Calculated properties

At the LDA level, Mo2Nb2CN3 (space group I4/mmm) (10 GPa) shows a density of states within about 0.2 eV of the Fermi level of 0.564 states/eV per atom.
According to PBEsol, Hf2ZrMoN4 (space group P3m1) ((0001) in-plane biaxial strain of +2%) has a density of states within about 0.2 eV of the Fermi level of 0.367 states/eV per atom, an energy relative to the unstrained cell of 10.44 meV/atom and a mean in-plane stress, positive in tension of 7.355 GPa.
At the MS2 level, Co2CSe (space group Pmn21) shows a density of states within about 0.2 eV of the Fermi level of 0.639 states/eV per atom.
According to PBEsol, NiAs-type molybdenum mononitride (space group P6_3/mmc) ((10-10) in-plane biaxial strain of -2.4%) has a density of states within about 0.2 eV of the Fermi level of 0.449 states/eV per atom, a mean Fermi velocity of 7.176 10⁵ m/s and a mean in-plane stress, positive in tension of -20.35 GPa.